* initially unpassivated nickel (100) surface with hydrogen adsorbed to an areal density of 16.7 atoms/nm², lateral cell area of 0.96 nm²: r2SCAN+rVV10 (remark: from a provisional projection) mean ICOHP of the intact back bonds to Ni before the modification (surface Ni bonded to 4 H of the added atoms) -1.15 eV, mean ICOHP of the intact back bonds to Ni after the modification (surface Ni bonded to 4 H of the added atoms) -0.77 eV
* bare NiAl(110) following fluorine adsorption, 26.0 × 10¹⁴ cm⁻² F added, lateral cell area of 0.92 nm²: r2SCAN+rVV10 (remark: a rebuilt layer, which a real surface needn't reach; from a provisional projection) mean ICOHP of the intact back bonds to Ni before the modification (surface Al bonded to 2 F of the added atoms) -1.35 eV, mean ICOHP of the intact back bonds to Ni after the modification (surface Al bonded to 2 F of the added atoms) -1.58 eV